Computed values

According to DFT-PBEsol, the band of the symmetric C-H stretch of CH3 bonded to C (one mode per cell) at the reacting site after the step O-H* + ZnEt2 → O-ZnEt* + C2H6 on a-InGaZnO4 surface at a coverage of 6.9 OH/nm² (1.2 nm² surface cell) (remark: not checked against measurements; one small patch, and a learned potential made the glass; the product may have lower forms) has a surface-normal component of the infrared intensity per cell of 7.4 km/mol. According to transition-state theory with Eckart tunneling on ωB97M-V//ωB97X-D3(BJ), the gas-phase conversion of Al(CH3)F2 to AlF3 via protonolysis by HF with release of CH4 (remark: this method missed its lab check on rates; overstated, as the saddle lies below the reactants) has a log10(k_∞/cm³ molecule⁻¹ s⁻¹) at 100 °C of -10.7, a log10(k_∞/cm³ molecule⁻¹ s⁻¹) at 200 °C of -11.2, a log10(k_∞/cm³ molecule⁻¹ s⁻¹) at 300 °C of -11.5 and a log10(k_∞/cm³ molecule⁻¹ s⁻¹) at 400 °C of -11.6. At the rev-vdW-DF2 on r2SCAN+rVV10 geometries level, the reaction Si-H + NH3 → Si-NH2 + H2 of one molecule with one Si-H bond in Si-rich hydrogenated amorphous silicon nitride (a-SiN:H, 13 at.% H, Si52N56H16 supercell) (cleavage of one 1.48 Å bond chosen for a low-lying transition state, between an attacked Si bonded to 1 H and 3 N and a leaving H bonded to 1 Si) (remark: barely checked against measurements; the glass is a bond-switching model; other bonds change too; probably about 0.2 eV too low, to judge by coupled cluster on molecules; includes the molecule's move from another atom, where it may react more easily; a higher saddle may lie on the way) shows a transition-state energy above the molecule's lowest state beside the bond of 1.39 eV. According to r2SCAN on HSE06 geometries, a B-on-N antisite defect complexed with the H interstitial in h-BN (at the experimental lattice constants, 0 charge state, spin-1/2, near-Cs symmetry) has a spin population summed over all B atoms of 0.72 electrons, a spin population summed over all H atoms of 0.07 electrons and a spin population summed over all N atoms of 0.20 electrons. At the DD-r2SCAN level, a S substitutional on O complexed with a Zn self-interstitial in wurtzite ZnO (energetically preferred configuration in each charge state) (remark: not checked against measurements) shows a lowest principal value of the force dipole tensor at defect charge q = +2, Fermi level at the top of the valence band (positive when it dilates the crystal) of 23.8 eV, a P_2 (principal elastic dipole components ordered P_1 ≤ P_2 ≤ P_3, positive = expansive), q = +2, E_F = E_VBM of 25.5 eV and a most positive principal value of the elastic dipole tensor for charge state +2, Fermi level pinned at the VBM (positive for an expansive defect) of 26.8 eV. At the DFT (r2SCAN) level, an In atom (neighbours O at 2.05, 2.12, 2.18 and 2.19 Å; H at 1.72 Å; nearest metal In at 3.02 Å; 1.72 Å from the defect) at an O vacancy with one H 2.4 Å away (charge 0; as H on metal; the missing O was bonded to 3 In and 1 Ga; the metals nearest to the vacant site are Ga at 1.6 Å, In at 2.3 Å, In at 2.5 Å, In at 3.6 Å and Ga at 3.8 Å) in amorphous phase of In-Ga-Zn-O with 3:1:1 cation stoichiometry (remark: a learned potential made the glass; it may ionize in a larger cell; this form is never the stable one in HSE06) shows an integrated s spin density within the atom's PAW sphere of -0.004 electrons, a p component of the local spin magnetization in the PAW sphere of 0.002 electrons and a d-orbital spin population in the atom's PAW sphere of 0.008 electrons. According to PBEsol on HSE06 geometries, a Ca substitutional on Zr complexed with a Si substitutional on Zr in baddeleyite (ZrO2) (charge -1, spin 1/2, about C1 symmetry, nucleus: O with 1 Si at 1.69 Å, 1 Zr at 2.16 Å and 1 Ca at 2.61 Å, 2.13 Å from the atom with the most spin) (remark: this charge is never the stable one) has a Fermi contact hyperfine coupling a_iso of ¹⁷O of -54.0 MHz, a uniaxial hyperfine constant b of the oxygen-17 nucleus (A∥ = a + 2b) of -52.3 MHz, a nuclear quadrupole coupling constant of ¹⁷O of 5.65 MHz and a Voronoi spin population of the atom of 0.329 electrons. According to rev-vdW-DF2, the reaction Ru(CH2CHCHCH2)(PhEt)* → Ru(CH2CHCHCH)(PhEt)* + H* on Ru(10-15) precovered with 5.9 CO per nm² (1.69 nm² cell, PhEt: ethylbenzene) has a carbon-hydrogen distance in the activated complex (bond being broken) of 1.52 Å, a ν‡ (magnitude of the imaginary frequency, fixed slab) of 802 cm^-1, a net Bader charge of the adsorbate at the transition state of -0.31 e and a ZPE correction to the forward barrier of -0.12 eV. At the rev-vdW-DF2//r2SCAN+rVV10 level, MeOH adsorbed on α-cristobalite SiO2(101) with 4.9 Si-H per nm² (not dissociated, surface concentration 0.61E14 cm-2) (remark: not checked against measurements) shows an adsorption energy, negative when adsorption is favourable of -0.28 eV. At the r2SCAN+rVV10 level, the clean Al(100) surface after uptake of 6.3 N atoms/nm² (1.27 nm² supercell) (remark: a rebuilt layer, which a real surface needn't reach) shows an average Bader charge, before surface modification, on surface Al atoms that receive 1 added N of 0.00 e, a mean Al–Al back-bond length before modification, for back bonds that stay intact, surface Al bonded to 1 of the added N of 2.836 Å and a mean bond distance from surface Al carrying 1 added N to its back-bonded Al neighbours, intact bonds, after modification of 2.887 Å. According to PBEsol on r2SCAN geometries, a Rh substitutional on N in trigonal Nb2N (space group P-31m) (lowest-energy inequivalent site, rich limits bounded by the elemental phases or spontaneous vacancy formation, competing compounds not considered) (remark: not checked against measurements) has a Rh impurity formation energy in the Nb-rich limit, referenced to bulk Rh of 3.60 eV and a Rh impurity formation energy in the N-rich limit, referenced to bulk Rh of 6.82 eV. According to harmonic transition-state theory on optB88-vdW//rev-vdW-DF2, Si3H8* dissociation into SiH3SiHSiH3* and H* on Si-terminated Mo3Si(110) with 7.4 preadsorbed Br atoms per nm² (supercell area of 1.35 nm²) (remark: the same calculation in rev-vdW-DF2 missed its lab check on clean surfaces' barriers; the layer rearranges into a higher form than its reference, and a lower one may exist; the saddle has no imaginary mode on a rigid slab) has a 300 °C reverse rate constant per site at unit coverages, log10(k/s⁻¹) of 9.0. According to transition-state theory with Eckart tunneling on PW6B95-D3(BJ)//ωB97X-D3(BJ), the gas-phase protolysis Co(acac)2 + HI → Co(acac)I + Hacac (Hacac: acetylacetone (enol), acac: acetylacetonate) (remark: the same calculation in ωB97M-V missed its lab check on rates; overstated, as the saddle lies below the reactants) has a log10(k_∞/cm³ molecule⁻¹ s⁻¹) at 100 °C of -13.3, a log10(k_∞/cm³ molecule⁻¹ s⁻¹) at 200 °C of -13.3, a log10(k_∞/cm³ molecule⁻¹ s⁻¹) at 300 °C of -13.3 and a log10(k_∞/cm³ molecule⁻¹ s⁻¹) at 400 °C of -13.3. According to rev-vdW-DF2, the reaction Ir(CH2CHCHCH2)(Cp)* → Ir(CH2CHCCH2)(Cp)* + H* on Ir(111) precovered with 5.6 NH per nm² (supercell area of 1.61 nm²) (remark: this method missed its lab check on clean surfaces' barriers; the layer has a lower arrangement that the search missed; counts from the reactant's rearranged layer; the top may be too high, as its layer is in a higher form than the reactant's; the search may have missed a lower arrangement of the layer; it binds differently on the clean surface) has a change in transition-state energy from the clean surface, with both energies relative to the gas of 0.94 eV. According to transition-state theory on HSE06//r2SCAN+rVV10 with r2SCAN+rVV10's prefactor, an isolated Zn adatom on the bare InAs(110) surface (remark: the same calculation in r2SCAN+rVV10 missed its lab check on barriers) has a hop frequency per pathway in the easiest direction at 25 °C of 36000 s⁻¹, a hop frequency per pathway in the easiest direction at 100 °C of 1.4e+06 s⁻¹, a hop frequency per pathway in the easiest direction at 250 °C of 9.6e+07 s⁻¹ and a hop frequency per pathway in the easiest direction at 400 °C of 9.9e+08 s⁻¹. According to RPBE + harmonic transition-state theory on rescaled r2SCAN geometries and vibrations, S migration by the interstitial mechanism in Mo2C (space group Pbcn) (at rest S takes a site of C and pushes that atom out, in the slowest direction, along [010]) (remark: not checked against measurements; the lowest interstitial has a host atom off its site, which may take a high barrier to reach; in the undisturbed crystal it would dissolve less, bind to vacancies more strongly and perhaps move faster; one saddle of the network is mostly a move of host atoms, with an assumed prefactor; most of the impurity would be trapped at vacancies, so a measured diffusivity would be lower; reaching this path from the most stable site may cost more) has a log10 diffusivity (m²/s, T = 100 °C) of -40.2, a log10 diffusivity (m²/s, T = 400 °C) of -25.4, a log10 diffusivity (m²/s, T = 800 °C) of -18.6, a diffusion activation energy Q (from the slope of the Arrhenius plot at 400 °C) of 2.45 eV and a log10 of the diffusion pre-exponential factor D_0 (m²/s) at 400 °C of -7.1. At the HISS level, an O vacancy near the HfO2/SiO2/Si0.75Ge0.25(001) interface (Si0.75Ge0.25 strained to Si) (0.3 Å into the Si0.75Ge0.25 from interface 1, the upper (001) face of Si0.75Ge0.25 against SiO2, total charge 0, reaction: Si-Si + NH3 → Si-NH2 + H-Si) (remark: one path at one site in one model; the molecule starts bonded to another atom; not checked against measurements) shows an initial-state energy relative to the isolated neutral site and gas-phase NH3 of -1.80 eV. According to ωB97M-V/SMD//B3LYP-D4, Al–O bond cleavage in Al(OH)2(H2O)-OAl(OH)2(H2O) (Al2O3 cluster model) by acetic acid in aqueous solution (3 additional explicit water molecules, 1 M etchant, pathway in which the metal first binds the incoming group) (remark: this method missed its lab check; the metal has fewer neighbors than in many solids, so may react far more easily than its film; the metal may hold too few waters; ωB97M-V's barriers on metals are below measured ones; forms with a further bridge, which can be much lower, were left out) has an electronic part (gas phase) of the Gibbs activation barrier at 25 °C of 57.2 kJ/mol, an implicit-solvent correction to the activation free energy at 25 °C of -3.1 kJ/mol, a zero-point energy contribution to the Gibbs free energy of activation at 25 °C of -1.9 kJ/mol, a thermal enthalpy correction to ΔG‡ (excluding ZPE) at 25 °C of -2.3 kJ/mol and a ΔG‡ − ΔH‡ at 25 °C (entropic term, −TΔS‡) of 5.0 kJ/mol. At the CCSD(T)//ωB97X-D3(BJ) level, the gas-phase ion-pair formation e⁻ + AsCl2(SMe) → AsCl2⁻ + SMe⁺ (rearranged) + e⁻ (remark: not checked against measurements; a ground state's spin is unsure) shows a thermochemical onset at 0 K of 8.58 eV. According to r2SCAN molecular dynamics, one impact of a neutral 25 eV Ar atom on pristine α-Al2O3(0001) (incident along the normal, on a line that passes 0.74 Å from O 0.1 Å below the top and 1.36 Å from Al at the top, slab at 0 K) (remark: one trajectory, not a mean) has a largest depth attained by Ar along the inward normal from the uppermost host atom (negative above it) of -0.52 Å, a shortest distance reached between the projectile and any aluminum atom of 1.71 Å and a shortest distance reached between the projectile and any oxygen atom of 1.71 Å. At the binary-encounter-Bethe (BEB) theory on G0W0 levels//ωB97X-D3(BJ) level, gaseous Ru(CO)4 (name: tetracarbonylruthenium) (remark: not checked against measurements) shows a total ionisation cross section σ_ion for 10 eV electrons of 0.602 Å², a total ionisation cross section σ_ion for 12 eV electrons of 1.54 Å², a total ionisation cross section σ_ion for 15 eV electrons of 2.82 Å², a total ionisation cross section σ_ion for 20 eV electrons of 5.99 Å², a total ionisation cross section σ_ion for 30 eV electrons of 11.5 Å² and a total ionisation cross section σ_ion for 50 eV electrons of 16.4 Å². According to LAK with a full core hole on r2SCAN geometries, an O atom (neighbours Ga at 1.84 Å (which has 4 O), Ga at 1.86 Å (4 O), Zn at 1.99 Å (4 O)) in a-GaZnO (Ga:Zn = 5:1) (melt-quench model no. 4, without defects, 1 eV smearing, energy calibration from the experimental ZnO peak position) (remark: not checked against measurements; a learned potential made the glass) has an O K-edge absorption intensity at the top of peak 1 of 3 (as a cross section) of 1.36 Mb, a cross section at the 2nd of 3 maxima in the O K-edge NEXAFS of 0.45 Mb and a peak absorption cross section σ_peak at the oxygen K edge (3rd peak out of 3) of 0.42 Mb. At the hybrid DFT (HSE06) level, Mn on Ti's site in anatase TiO2 (space group I41/amd) (net spin 2 μB at charge +1 and 3 μB at charge 0) (remark: the same atoms are lower as another defect; the spin is unsure; may be a broken-symmetry spin state; the host itself traps this carrier about as well) shows an E(+/0) - E_VBM of 0.71 eV and a donor ionization energy (+/0) of 2.96 eV. At the G0W0@ωB97X-D3(BJ)//ωB97X-D3(BJ) level, gaseous Ta(SH)2 (name: bis(sulfanyl)tantalum) (remark: not checked against measurements; a ground state's spin is unsure) shows a negative of the energy of occupied level 7 relative to vacuum, counted from the highest, degenerate levels grouped of 12.3 eV, a negative of the energy of occupied level 8 relative to vacuum, counted from the highest, degenerate levels grouped of 14.3 eV, a negative of the energy of occupied level 9 relative to vacuum, counted from the highest, degenerate levels grouped of 22.1 eV and a negative of the energy of occupied level 10 relative to vacuum, counted from the highest, degenerate levels grouped of 22.6 eV.